First-principles data

Calculations on NiCu6 in R-3m with r²SCAN yield an absorption cross section per unit volume of a small sphere in water from 400 to 700 nm of 22 μm²/μm³ and an absorption cross section per unit volume of a small sphere in water from 700 to 1350 nm of 3.5 μm²/μm³.

Calculations on CeNi4Si in Cmmm with r²SCAN yield an elastic tensor component C11 of 251 GPa, an elastic tensor component C12 of 114 GPa, an elastic tensor component C13 of 123 GPa, an elastic tensor component C22 of 250 GPa, an elastic tensor component C23 of 129 GPa and an elastic tensor component C33 of 293 GPa.

With r²SCAN, we obtain for Y2AgP2O in C2/m a conduction-band effective mass along b of 0.16 m0, a me* (6° from c*) of 0.30 m0 and an electron effective mass at 6° from the a axis of 4.2 m0.

With r2SCAN+rVV10, we obtain for C7H14ClN10O6Pr in P-1 an electron band mass of 16.00 m0.